Formula, Space group, System, Method, Remark, Result
orthorhombic Cu-Ir-Al compound CuIrAl10, No. 47, 2/2 superlattice, v2-sregTM, -, density of states N(E) averaged over approximately E_F ± 0.4 eV 0.342 states/eV per atom
HfNiAuSi2, I-4m2, -, HSE06 hybrid DFT, -, density of states N(E) averaged over approximately E_F ± 0.4 eV 0.247 states/eV per atom; highest phonon frequency at q = 0 for the cell used in the calculation 553.4 1/cm
tetragonal La-Y-Cd compound LaYCd6, No. 123, 3/3 superlattice, r2SCAN meta-GGA, "doubtful: the k-mesh, or the interpolation on it, may be too coarse", density of states N(E) averaged over approximately E_F ± 0.4 eV 0.348 states/eV per atom
monoclinic ordered Mg0.5Cd0.5Te, No. 12, -, HSE06 hybrid DFT, -, density of states N(E) averaged over approximately E_F ± 0.4 eV 0.193 states/eV per atom
cubic cesium potassium ruthenium iodide (CsKRuI6), No. 216, 1/1 superlattice, GGA-PBEsol, -, density of states N(E) averaged over approximately E_F ± 0.4 eV 0.846 states/eV per atom; spin polarization P close to the Fermi level -38.79 %; largest local spin magnetic moment μ_spin 1.212 μB
cubic magnesium yttrium carbide (MgY3C), No. 221, -, BLYP, -, density of states N(E) averaged over approximately E_F ± 0.4 eV 1.002 states/eV per atom
tetragonal ordered MnAl0.5In0.5, No. 123, -, rVV10, -, density of states N(E) averaged over approximately E_F ± 0.4 eV 0.622 states/eV per atom; spin polarization P close to the Fermi level -36.98 %; largest local spin magnetic moment μ_spin 2.660 μB; MAE per atom (> 0 for easy axis) 0.246 meV per atom; magnetocrystalline anisotropy energy density (positive for an easy axis) 2.571 MJ/m³; orbital contribution to the magnetic moment of the most magnetic element 0.022 μB
HfNbPt2Ge2, Pmn21, -, GAM, -, density of states N(E) averaged over approximately E_F ± 0.4 eV 0.480 states/eV per atom
hcp Al, -, -, rSCAN, -, density of states N(E) averaged over approximately E_F ± 0.4 eV 0.391 states/eV per atom
tetragonal Ni-Pt-Cu compound NiPtCu6, No. 107, 1/1 superlattice, GGA-PBEsol, -, density of states N(E) averaged over approximately E_F ± 0.4 eV 0.416 states/eV per atom
orthorhombic MgLa2CN, No. 65, 1/1 superlattice, revTPSS, -, density of states N(E) averaged over approximately E_F ± 0.4 eV 0.470 states/eV per atom
monoclinic SrCaGe2N2, No. 11, 2/2 superlattice, r2SCAN meta-GGA, -, density of states N(E) averaged over approximately E_F ± 0.4 eV 0.177 states/eV per atom; isotropic shear modulus μ (Hill approximation) 45.96 GPa; VRH Young's modulus 115.3 GPa; Poisson's ratio (Voigt–Reuss–Hill average) 0.255; polycrystalline longitudinal sound velocity 5.368 km s⁻¹; aggregate shear-wave velocity V_S 3.080 km s⁻¹
tetragonal Cr-Mn-Al-In compound Cr4Mn6AlIn, No. 123, 1/1 superlattice, r2SCAN meta-GGA, -, density of states N(E) averaged over approximately E_F ± 0.4 eV 0.725 states/eV per atom
tetragonal Zr-Fe-Ni-Co compound Zr8FeNiCo2, No. 89, 1/1 superlattice, DFT-LDA, -, density of states N(E) averaged over approximately E_F ± 0.4 eV 1.187 states/eV per atom
rhombohedral Mo-Ni-Pt compound Mo2Ni3Pt3, No. 166, 1/1 superlattice, PBEsol+SOC, -, density of states N(E) averaged over approximately E_F ± 0.4 eV 1.311 states/eV per atom; largest magnitude of the atomic orbital moment μ_L 0.019 μB
hexagonal tantalum ruthenium silicide (TaRuSi), No. 187, -, TPSS, -, density of states N(E) averaged over approximately E_F ± 0.4 eV 0.543 states/eV per atom